First-principles data

## MoSTe in Pmmn, free-standing 2D crystal, 1 monolayer
DFT-LDA results
VBM depth below vacuum: 5.37 eV